With SevenNet-0 (machine-learned potential), we obtain for Ti2W2Co2NiPt [Cmmm] (+0.5% biaxial strain in the (001) plane) an energy relative to the unstrained cell of 0.639 meV/atom and a mean in-plane stress, positive in tension of 1.463 GPa.
Calculations on Al₄IrNiLu₂ [Amm2] (under biaxial strain of -1.5% in the (010) plane) with MACE-MPA-0 (machine-learned potential) yield an energy relative to the unstrained cell of 3.598 meV/atom and a mean in-plane stress, positive in tension of -2.268 GPa.
With r2SCAN meta-GGA, we obtain for Pt₃NiSr₂Si₄ [P4̄m2] an elastic constant C33 of 169.3 GPa, an elastic constant C44 of 64.39 GPa, a Poisson's ratio (Hill average) of 0.334, a longitudinal speed of sound in a polycrystal of 4.537 km/s, a transverse speed of sound in a polycrystal of 2.264 km/s and an elastic Debye temperature of 289.2 K.
With DFT (PBEsol), we obtain for NiMoW₂ [Fm3̄m] (lattice parameters set to Ti₂MoNi values) a magnetic moment of 0.00 μB/atom.
Calculations on Al₂CuAgS₄ [I4̄2m] (under biaxial strain of +1.5% in the (001) plane) with DFT (PBEsol) yield a hole mass (harmonic mean over directions) of 0.531 m_e, an energy relative to the unstrained cell of 2.265 meV/atom and a mean in-plane stress, positive in tension of 1.307 GPa.
With HSE06 hybrid DFT, we obtain for MgCN₂ [R3̄m] (-3% [0001] uniaxial strain, lateral dimensions fixed) a calculated smallest direct gap of 5.794 eV, a hole mass (harmonic mean over directions) of 1.081 m_e, an energy relative to the unstrained cell of 12.42 meV/atom and a uniaxial stress, positive in tension of -12.34 GPa.
Calculations on CaSe₂ [C2/c] with DFT-LDA (remark: doubtful: it includes the strain energy of another functional's geometry) yield a formation energy of -1.29 eV/atom.
Calculations on W₃NbSe₆Te₂ [P6̄m2] (uniaxially strained by +0.8% along [11̄00]) with DFT-LDA yield a density of states within about 0.4 eV of the Fermi level of 0.257 states/eV per atom.
Calculations on NiNb₂ [P4/nmm] (lattice parameters set to Nb₂Pd values) with vdW-DF2 yield a density of states within about 0.2 eV of the Fermi level of 1.069 states/eV per atom.
With HSE06 hybrid DFT, we obtain for Mn₄GeC₂As [P6̄m2] (remark: doubtful) a formation energy of 0.23 eV/atom.
Calculations on TiSi4C4Sn [Cm] with DFT-LDA (remark: doubtful: it includes the strain energy of another functional's geometry) yield a formation energy of 0.22 eV/atom.
Calculations on NiHfGe₂ [Pmn2₁] with DFT (PBEsol) yield a density of states within about 0.2 eV of the Fermi level of 0.386 states/eV per atom.
Calculations on NbW3Se5Te3 [P3m1] with DFT-LDA (remark: doubtful: it includes the strain energy of another functional's geometry) yield a formation energy of -0.43 eV/atom.
Calculations on AuFeTi₄ [P4/mmm] with SevenNet-0 (machine-learned potential) yield a shear modulus (Hill average) of 29.45 GPa, a Young's modulus (Hill average) of 82.73 GPa, an elastic constant C11 of 178.6 GPa, an elastic constant C12 of 117.2 GPa, an elastic constant C13 of 135.7 GPa and an elastic constant C33 of 166.2 GPa.
Calculations on Mg₄P₂BrCl [I4̄] with DFT (PBEsol) yield a volume of 25.8 Å³/atom.
Calculations on Au₅ZnP [P4/mmm] with DFT (PBEsol) yield a lowest optical phonon at the zone centre (negative if imaginary) of 44.68 cm⁻¹.
With HSE06 hybrid DFT, we obtain for Al₂Co₃B₂ [Cmmm] a formation energy of -0.19 eV/atom.
Calculations on Ni₃Ti [I4/mmm] with TPSS (remark: doubtful: it includes the strain energy of another functional's geometry) yield a formation energy of -0.43 eV/atom. In experiments on Ni3Ti (DO24, P63/mmc), the formation enthalpy is -140 kJ/mol.
With rVV10, we obtain for ScOBr [C2/m] (on the lattice of ScOI) (remark: doubtful) a hole mass (harmonic mean over directions) of 1.358 m_e.
Calculations on Pt₂SnO₆ [C2/m] (strained +4.5% in shear between [001] and [010]) with r2SCAN+D3(BJ) yield a calculated band gap of 1.81 eV.
Calculations on C₂H₈N₄O₃ [P2₁/c] (P = 0.5 GPa) with HSE06+D3(BJ) yield a calculated band gap of 6.98 eV.
With DFT (PBEsol), we obtain for Zn₂CuAu [Pmmn] (under biaxial strain of -0.8% in the (001) plane) a density of states within about 0.2 eV of the Fermi level of 0.293 states/eV per atom, an energy relative to the unstrained cell of 0.609 meV/atom and a mean in-plane stress, positive in tension of -0.494 GPa.
With SCAN, we obtain for AlInV₄C₂ [P6̄m2] (P = 6 GPa) a density of states within about 0.2 eV of the Fermi level of 0.589 states/eV per atom.
With r2SCAN meta-GGA, we obtain for FeRhCo2 [P4/mmm] a density of states within about 0.2 eV of the Fermi level of 0.659 states/eV per atom, a mean Fermi velocity of 4.350 10⁵ m/s, a spin polarisation near the Fermi level of -52.92 %, a shear modulus (Hill average) of 71.46 GPa, a Young's modulus (Hill average) of 191.3 GPa and an elastic constant C11 of 245.7 GPa.